Task: estimate the r2SCAN result for Ni4Sb3Se5 (space group R3).
Answer: intensity reflection coefficient at 450 nm 55 %, intensity reflection coefficient at 550 nm 53 %, intensity reflection coefficient at 633 nm 53 % and intensity reflection coefficient at 650 nm 52 %

Q: What does r2SCAN give for IrCu2Ga8 intermetallic (space group C2/m)?
A: The intensity reflection coefficient at 450 nm is 67 %, the intensity reflection coefficient at 550 nm is 67 %, the intensity reflection coefficient at 633 nm is 67 % and the intensity reflection coefficient at 650 nm is 67 %.

Q: What does r2SCAN give for magnesium hafnium titanium nitride (MgHf2Ti3N6) (space group C2/m)?
A: The intensity reflection coefficient at 450 nm is 20 %, the intensity reflection coefficient at 550 nm is 42 %, the intensity reflection coefficient at 633 nm is 64 % and the intensity reflection coefficient at 650 nm is 66 %.

Task: estimate the r2SCAN+rVV10 result for potassium silver selenide (K3AgSe4) (space group Immm).
Answer: intensity reflection coefficient at 450 nm 17 %, intensity reflection coefficient at 550 nm 9 %, intensity reflection coefficient at 633 nm 15 % and intensity reflection coefficient at 650 nm 16 %

Task: estimate the r2SCAN result for Ni8Ge2As (space group Immm).
Answer: intensity reflection coefficient at 450 nm 46 %, intensity reflection coefficient at 550 nm 54 %, intensity reflection coefficient at 633 nm 61 % and intensity reflection coefficient at 650 nm 63 %

Task: estimate the r2SCAN result for ordered Sr0.5Ca0.5Ni2Sn (space group P-6m2).
Answer: intensity reflection coefficient at 450 nm 44 %, intensity reflection coefficient at 550 nm 47 %, intensity reflection coefficient at 633 nm 44 % and intensity reflection coefficient at 650 nm 46 %

Task: estimate the r2SCAN result for FeRh4ZnAl2 intermetallic (space group P4/mmm).
Answer: intensity reflection coefficient at 450 nm 53 %, intensity reflection coefficient at 550 nm 54 %, intensity reflection coefficient at 633 nm 53 % and intensity reflection coefficient at 650 nm 53 %

Task: estimate the r2SCAN result for Y3ZrAl8 intermetallic (space group R3m).
Answer: intensity reflection coefficient at 450 nm 56 %, intensity reflection coefficient at 550 nm 62 %, intensity reflection coefficient at 633 nm 61 % and intensity reflection coefficient at 650 nm 59 %

Q: What does r2SCAN give for indium antimonide (In5Sb) (space group P-62m)?
A: The intensity reflection coefficient at 450 nm is 88 %, the intensity reflection coefficient at 550 nm is 88 %, the intensity reflection coefficient at 633 nm is 88 % and the intensity reflection coefficient at 650 nm is 87 %.

Task: estimate the r2SCAN result for LaScZnAl intermetallic (space group F-43m).
Answer: intensity reflection coefficient at 450 nm 56 %, intensity reflection coefficient at 550 nm 53 %, intensity reflection coefficient at 633 nm 57 % and intensity reflection coefficient at 650 nm 58 %

Task: estimate the r2SCAN result for Sr3Mg2Ag7 intermetallic (space group R-3m).
Answer: intensity reflection coefficient at 450 nm 75 %, intensity reflection coefficient at 550 nm 79 %, intensity reflection coefficient at 633 nm 82 % and intensity reflection coefficient at 650 nm 82 %

Q: What does r2SCAN give for zirconium zinc sulfide (Zr3ZnS) (space group Cmcm)?
A: The intensity reflection coefficient at 450 nm is 47 %, the intensity reflection coefficient at 550 nm is 49 %, the intensity reflection coefficient at 633 nm is 52 % and the intensity reflection coefficient at 650 nm is 52 %.

Q: What does r2SCAN give for CaLaRhGa (space group Amm2)?
A: The intensity reflection coefficient at 450 nm is 51 %, the intensity reflection coefficient at 550 nm is 55 %, the intensity reflection coefficient at 633 nm is 54 % and the intensity reflection coefficient at 650 nm is 53 %.

Q: What does r2SCAN give for Sc4InC2Bi (space group P-6m2)?
A: The intensity reflection coefficient at 450 nm is 40 %, the intensity reflection coefficient at 550 nm is 49 %, the intensity reflection coefficient at 633 nm is 49 % and the intensity reflection coefficient at 650 nm is 49 %.

Q: What does r2SCAN give for La6Cu5Ga intermetallic (space group Cmmm)?
A: The intensity reflection coefficient at 450 nm is 54 %, the intensity reflection coefficient at 550 nm is 55 %, the intensity reflection coefficient at 633 nm is 55 % and the intensity reflection coefficient at 650 nm is 55 %.

Task: estimate the r2SCAN result for Mo5SiP2 (space group Immm).
Answer: intensity reflection coefficient at 450 nm 52 %, intensity reflection coefficient at 550 nm 49 %, intensity reflection coefficient at 633 nm 51 % and intensity reflection coefficient at 650 nm 52 %

Q: What does r2SCAN+rVV10 give for ordered La2AsSe0.75S0.25 (space group R-3m)?
A: The intensity reflection coefficient at 450 nm is 28 %, the intensity reflection coefficient at 550 nm is 26 %, the intensity reflection coefficient at 633 nm is 17 % and the intensity reflection coefficient at 650 nm is 15 %.

Task: estimate the r2SCAN result for scandium germanide (Sc2Ge) (space group Pnma).
Answer: intensity reflection coefficient at 450 nm 45 %, intensity reflection coefficient at 550 nm 48 %, intensity reflection coefficient at 633 nm 49 % and intensity reflection coefficient at 650 nm 50 %

Q: What does r2SCAN give for In8Sn2Bi intermetallic (space group C2/m)?
A: The intensity reflection coefficient at 450 nm is 84 %, the intensity reflection coefficient at 550 nm is 84 %, the intensity reflection coefficient at 633 nm is 85 % and the intensity reflection coefficient at 650 nm is 85 %.

Q: What does r2SCAN+rVV10 give for AsP (space group P2/m)?
A: The intensity reflection coefficient at 450 nm is 44 %, the intensity reflection coefficient at 550 nm is 40 %, the intensity reflection coefficient at 633 nm is 42 % and the intensity reflection coefficient at 650 nm is 42 %.

Q: What does r2SCAN give for yttrium iridium germanide (Y2Ir3Ge) (space group P6_3/mmc)?
A: The intensity reflection coefficient at 450 nm is 55 %, the intensity reflection coefficient at 550 nm is 50 %, the intensity reflection coefficient at 633 nm is 48 % and the intensity reflection coefficient at 650 nm is 49 %.

Task: estimate the r2SCAN result for Y5ZrRh6 intermetallic (space group Immm).
Answer: intensity reflection coefficient at 450 nm 33 %, intensity reflection coefficient at 550 nm 41 %, intensity reflection coefficient at 633 nm 51 % and intensity reflection coefficient at 650 nm 54 %

Q: What does r2SCAN give for Ni5Pt intermetallic (space group P-62m)?
A: The intensity reflection coefficient at 450 nm is 68 %, the intensity reflection coefficient at 550 nm is 68 %, the intensity reflection coefficient at 633 nm is 71 % and the intensity reflection coefficient at 650 nm is 72 %.

Q: What does r2SCAN give for ScHfNi4Ga2 intermetallic (space group P-6m2)?
A: The intensity reflection coefficient at 450 nm is 44 %, the intensity reflection coefficient at 550 nm is 43 %, the intensity reflection coefficient at 633 nm is 50 % and the intensity reflection coefficient at 650 nm is 52 %.